First-principles data

| Compound | Symmetry | System | Functional | Remark | Mean electron effective mass [electron masses] | measured |
|---|---|---|---|---|---|---|
| ZnSiN2 | P3m1 | +2% biaxial strain in the (10-10) plane | GLLB-SC | - | 0.25 | - |
| wurtzite GaP | P63mc | - | rSCAN | - | 0.19 | GaP (F-43m): electron mass 0.25 m_e (n-type, cyclotron mass, B along [100], pulsed-field cyclotron resonance) |
| sphalerite ZnTe | - | P = 2 GPa | PBEsol | - | 0.09 | ZnTe (cubic (Td), F-43m) at ambient pressure: electron mass 0.12 m_e (single crystal) |
| rhombohedral NaTlO2 | R-3m | P = 4.5 GPa | WC | - | 0.23 | - |
| cubic double perovskite Pb2MgWO6 | - | keeping the Ba2MgWO6 lattice | vdW-DF2 | - | 1.11 | - |
| wurtzite BeO | - | - | PBE | - | 0.55 | - |
| zinc-blende BP | - | P = 6 GPa | GFN1-xTB (tight binding) | - | 0.51 | BP (zincblende, F-43m) at ambient pressure: electron mass 0.67 m_e (300 K) |
| trigonal CdZn2S3 | P3m1 | - | AM05 | - | 0.15 | - |
| cubic InP | F-43m | uniaxially strained by +2.4% along [111], zero transverse strain | PBEsol | - | 0.03 | unstrained InP (zincblende, F-43m): electron mass 0.0765 m_e |
| chalcopyrite GaAlP2 | - | - | r2SCAN+rVV10 | doubtful | 0.34 | - |
| cubic K2Te | Fm-3m | - | r2SCAN | - | 0.32 | - |
| ceria (CeO2) | Fm-3m | biaxially strained by +2.25% in the (001) plane | r2SCAN | doubtful | 3.51 | - |
| tetragonal InAl3P2As2 | P-4m2 | - | PBE+D3(BJ) | - | 0.36 | - |
| argutite (GeO2) | - | - | PBEsol | - | 0.23 | - |
| lime (CaO) | - | -1.6% [111] uniaxial strain | LDA | - | 0.54 | unstrained CaO (phase not stated): electron mass 0.68 m_e (700 to 800 K, polaron, Hall mobility) |
| YAlN2 | P3m1 | -3% biaxial strain in the (0001) plane | PBEsol | - | 0.27 | - |